Computed values

crystal	system	functional	remark	result
NH2- and H-passivated Si(100)-(2×1) with one of each on every dimer and the NH2 groups lined up on a single side of the row	reaction N-H* + Hf(MeCp)2Me(OMe) → N-Hf(MeCp)2(OMe)* + CH4 (Hf(MeCp)2Me(OMe) = methoxo(methyl)bis(methylcyclopentadienyl)hafnium), 1.18 nm² of surface per supercell	rev-vdW-DF2//r2SCAN+rVV10	not checked against measurements	adsorbed-product state energy with respect to the isolated reactants -1.54 eV; overall reaction energy, separated reactants to separated products -1.47 eV; desorption energy of the gaseous by-product 0.07 eV
bare Ru(0001) surface	reaction RuO4 → RuO3* + O* at a full inhibitor layer of butyltrihydroxysilane (bound by Si(nBu)(OH)3 → SiC4H11O3* + ½ H2; 5.1 per nm²), 1.57 nm² of surface per supercell	r2SCAN+rVV10	not checked against measurements; other bonds change too	adsorbed-product state energy with respect to the isolated reactants -4.48 eV
Cu2O(100) with 5.6 bridging OH per nm² (a model of copper's native oxide), carrying the product of O-H* + Ru(EtCp)(NC4H4) → O-Ru(EtCp)* + pyrrole	reaction Ru(EtCp)* + H2 → RuH* + EtCpH, 1.43 nm² of surface per supercell	r2SCAN+rVV10	not checked against measurements; the precursor's own reaction is doubtful	adsorbed-product state energy with respect to the isolated reactants 0.25 eV; overall reaction energy, separated reactants to separated products 2.67 eV; desorption energy of the gaseous by-product 2.42 eV
amorphous SiO2 carrying chemisorbed O-MoH(C5H5)2* (from MoCp2H2 + O-H*, H2 eliminated), 4.1 OH per nm²	reaction MoH(C5H5)2* + H2 → MoH2(C5H5)2* + H* (with that H on an atom that held the fragment, and then MoC10H12 leaves to the gas), 1.45 nm² of surface per supercell	ωB97M-V//r2SCAN+rVV10	not checked against measurements; one patch of a glass that a learned potential made; the precursor's own reaction is doubtful; the slab has a lower form	adsorbed-product state energy with respect to the isolated reactants -0.30 eV; overall reaction energy, separated reactants to separated products 0.92 eV; desorption energy of the gaseous by-product 1.21 eV
amorphous TiO2 film surface with an areal OH density of 4.1/nm²	reaction Mo(C6H6)2 → Mo(C6H6)* + C6H6, 1.46 nm² of surface per supercell	optB88-vdW//r2SCAN+rVV10	not checked against measurements; a structure isn't fully relaxed; its electronic state is in doubt; one patch of a glass that a learned potential made	adsorbed-product state energy with respect to the isolated reactants -0.65 eV
clean TiN(100) surface	reaction [C2H5S]* + Ru(tmm)(CO)3 → [C2H5S]Ru(tmm)(CO)2* + CO (Ru(tmm)(CO)3 = tricarbonyl(trimethylenemethane)ruthenium) at a full inhibitor layer of diethyl disulfide (bound by Et2S2 → 2 C2H5S*; 2.8 per nm²), 1.78 nm² of surface per supercell	rev-vdW-DF2//r2SCAN+rVV10	not checked against measurements; other bonds change too	adsorbed-product state energy with respect to the isolated reactants 1.57 eV; overall reaction energy, separated reactants to separated products 1.59 eV
w-CoO(0001) with a bridging OH density of 5.7 × 10¹⁴ cm⁻² (Co native oxide model)	reaction Ru(tmm)(CO)3 → C7H5O3Ru* + H* (by C-H scission, and then H2O leaves to the gas; Ru(tmm)(CO)3 = tricarbonyl(trimethylenemethane)ruthenium) at a full inhibitor layer of butylphosphonic acid (bound by BuPO3H2 → PC4H10O3* + H*; 2.8 per nm²), 1.40 nm² of surface per supercell	HSE06-D3(BJ)//r2SCAN+rVV10	not checked against measurements	adsorbed-product state energy with respect to the isolated reactants 2.02 eV; overall reaction energy, separated reactants to separated products 2.78 eV
amorphous HfO2 film surface with an areal OH density of 6.7/nm²	reaction [C4H9S]* + InMe3 → Me* + [C4H9S]InMe2 (InMe3 = trimethylindium) at a full inhibitor layer of butanethiol (bound by BuSH + OH* → C4H9S* + H2O; 3.3 per nm²), less one molecule per cell,, 1.19 nm² of surface per supercell	rev-vdW-DF2//r2SCAN+rVV10	not checked against measurements; one patch of a glass that a learned potential made	overall reaction energy, separated reactants to separated products 1.64 eV
a-Si2N2O with NH2, OH and NH surface densities of 1.7, 3.4 and 3.4 nm⁻²	reaction Mo(PhEt)2 → Mo(PhEt)* + PhEt (Mo(PhEt)2 = bis(ethylbenzene)molybdenum), 1.18 nm² of surface per supercell	rev-vdW-DF2//r2SCAN+rVV10	not checked against measurements; a structure isn't fully relaxed; its edge-sharing tetrahedra may be unusually reactive; one patch of a glass that a learned potential made; the slab has a lower form	overall reaction energy, separated reactants to separated products 1.59 eV
bare Cu(111) surface	reaction Ru(tmm)(CO)3 → Ru(tmm)(CO)2* + CO* (Ru(tmm)(CO)3 = tricarbonyl(trimethylenemethane)ruthenium) at a full inhibitor layer of 1,2,4-triazole (bound by triazole → C2H2N3* + ½ H2; 5.4 per nm²), 1.48 nm² of surface per supercell	optB88-vdW//r2SCAN+rVV10	not checked against measurements; the inhibitors move aside, over an unknown barrier	adsorbed-product state energy with respect to the isolated reactants -0.22 eV
bare W(110) surface	reaction Si2Cl6 → Si2Cl5* + Cl* at a full inhibitor layer of butanethiol (bound by BuSH → C4H9S* + ½ H2; 6.1 per nm²), less one molecule per cell,, 1.48 nm² of surface per supercell	rev-vdW-DF2//r2SCAN+rVV10	not checked against measurements; other bonds change too; the inhibitors move aside, over an unknown barrier; the reference layer relaxed to a lower form	adsorbed-product state energy with respect to the isolated reactants -0.19 eV
Mo(110), with half a layer of O in threefold hollows (2×1)	reaction [C4H9S]* + Hf(NMe2)4 → NMe2* + [C4H9S]Hf(NMe2)3 (Hf(NMe2)4 = tetrakis(dimethylamido)hafnium) at a full inhibitor layer of butanethiol (bound by BuSH → C4H9S* + ½ H2; 5.0 per nm²), less one molecule per cell,, 1.82 nm² cell	rev-vdW-DF2//r2SCAN+rVV10	not checked against measurements; the reference layer relaxed to a lower form	adsorbed-product state energy with respect to the isolated reactants 1.13 eV
disordered RuO2/Ru(0001) with 3.8 OH nm⁻², a stand-in for ruthenium's native oxide	reaction O-H* + Ru(EtCp)2 → O-Ru(EtCp)* + EtCpH (Ru(EtCp)2 = bis(ethylcyclopentadienyl)ruthenium), 1.57 nm² of surface per supercell	optB88-vdW//r2SCAN+rVV10	not checked against measurements; its electronic state is in doubt; one patch of a glass that a learned potential made	adsorbed-product state energy with respect to the isolated reactants -0.71 eV; overall reaction energy, separated reactants to separated products 1.17 eV; reaction energy from the separated reactants to the separated products, with the surface annealed 0.68 eV; desorption energy of the gaseous by-product 1.87 eV
monoclinic ZrO2(-111), hydroxylated (4.5 bridging OH per nm²)	reaction [C4H9S]* + MoO2Cl2 → Cl* + [C4H9S]MoO2Cl* at a full inhibitor layer of butanethiol (bound by BuSH + OH* → C4H9S* + H2O; 3.0 per nm²), 1.33 nm² of surface per supercell	r2SCAN+rVV10	not checked against measurements; in the adsorbed product the ligand only bridges to the surface	adsorbed-product state energy with respect to the isolated reactants -2.33 eV
amorphous MoO3 with 4.1 OH per nm² (a model of molybdenum's native oxide), carrying the product of Ru(chd)(CO)3 → Ru(chd)(CO)2* + CO	reaction Ru(chd)(CO)2* + H2 → Ru(chd)(CO)2(H2) (which leaves the surface), 1.46 nm² of surface per supercell	r2SCAN+rVV10	not checked against measurements; one patch of a glass that a learned potential made; the precursor's own reaction is doubtful	overall reaction energy, separated reactants to separated products 1.19 eV
bare Ir(111) surface	reaction Hf(NMe2)4 → C8H23HfN4* + H* (by C-H scission; Hf(NMe2)4 = tetrakis(dimethylamido)hafnium) at a full inhibitor layer of aniline (bound by aniline → aniline*; 1.3 per nm²), 1.59 nm² of surface per supercell	optB88-vdW//r2SCAN+rVV10	not checked against measurements	adsorbed-product state energy with respect to the isolated reactants -1.40 eV